Crystal & Symmetry & System & Theory & Isomer shift (IS) at the Ir site relative to Ir metal [mm/s] \\
\hline
Cu$_3$Ir & R$\bar{3}$m & 193Ir Mössbauer spectrum & r²SCAN & 0.59 \\
Pt$_2$IrCr & P4/mmm & 193Ir Mössbauer spectrum & r²SCAN & 0.00 \\
CoIr2Pd & R-3m & 193Ir Mössbauer spectrum & r²SCAN & 0.44 \\
Pt$_5$IrTi$_6$ & C2/m & 193Ir Mössbauer spectrum & r²SCAN & 1.09 \\
SnIr$_2$RhMg$_2$Y$_3$ & Amm2 & 193Ir Mössbauer spectrum & r²SCAN & 1.83 \\
IrNi$_6$Ca$_3$B$_2$ & R$\bar{3}$m & 193Ir Mössbauer spectrum & r²SCAN & 1.25 \\
Ga$_3$IrRh$_2$Hf$_3$ & P$\bar{6}$2m & 193Ir Mössbauer spectrum & r²SCAN & 0.30 \\
Sc3IrGe2 & Pnma & 193Ir Mössbauer spectrum & r²SCAN & 1.26 \\
IrLa$_2$Br & R$\bar{3}$m & 193Ir Mössbauer spectrum & r2SCAN+rVV10 & 3.75 \\
IrRhCrV & Pmmm & 193Ir Mössbauer spectrum & r²SCAN & 1.44 \\
Ir$_2$RhNi & C2/m & 193Ir Mössbauer spectrum & r²SCAN & 0.61 \\
IrEuP & P2$_1$3 & 193Ir Mössbauer spectrum & r²SCAN & 1.04 \\